- BaAg2SiSe2Te2 in C2, (100) surface, 14.7 Å film: LDA (remark: doubtful: the cells may differ in a second way, such as a distortion that only some of them made, so their differences needn't come from the stated change) ionization potential (IP) 5.23 eV
- InGa2P2Sb in Imm2, (010) surface, 4.1 Å film: r2SCAN+rVV10 ionization potential (IP) 4.38 eV
- ordered In0.2Ga0.4Al0.4P in Cm, (010) surface, 7.8 Å film: HSE06 ionization potential (IP) 6.00 eV
- Ca2Ge3O8 in C2/m, (110) surface, 5.1 Å film: PBEsol ionization potential (IP) 7.06 eV
- KCN (potassium cyanide) in Pmmn, (001) surface, 5.3 Å film: PBEsol ionization potential (IP) 6.28 eV
- ordered InSe0.5S0.5 in Pmn21, 2D form, 2 layers: rVV10 ionization potential (IP) 5.94 eV
- pyroxene CaZnGe2O6, (001) surface, 7.9 Å film: HISS ionization potential (IP) 8.28 eV
- Pb2CdSe2Te in P-3m1, (11-20) surface, 8.6 Å film: LAK ionization potential (IP) 5.11 eV